Calculations on the (1 0 0) face of Ag4Cu (#63) (thickness t = 4.0 Å) with PBEsol (remark: doubtful) yield a density of states within about 0.2 eV of the Fermi level of 0.400 states/eV per atom.

With HSE06, we obtain for the (1 0 0) face of W2Mo8Cr (#12) (thickness t = 7.6 Å) a work function of 4.26 eV.

Calculations on the (11-20) face of CsCrTe2 (#166) (thickness t = 4.1 Å) with HSEsol yield a largest spin moment on one atom of 3.546 μB.

With r2SCAN+rVV10, we obtain for a sheet of YSiTe3 (P-31m) (1 layer) an electron affinity of 4.67 eV.

Calculations on the v_Ir[0] defect in Sr2CaIr (#62) (supercell size: 32 atoms) with PBEsol yield a density of states within about 0.4 eV of the Fermi level of 0.629 states/eV per atom.

With HSE06, we obtain for the (1 0 0) face of NiAu2In (#139) (thickness t = 8.1 Å) a work function of 4.60 eV.

With LDA, we obtain for the (1 0 1) face of Sr3Co2O4Cl2 (#139) (thickness t = 11.4 Å) (remark: doubtful: it includes the strain energy of another functional's geometry) a surface energy of 1.28 J/m2.

With N12, we obtain for the (1 0 0) face of high-pressure UO3 (thickness t = 7.8 Å) a computed band gap of 1.75 eV. Experiment gives bulk UO3 (phase not stated) a band gap of 2.3 eV.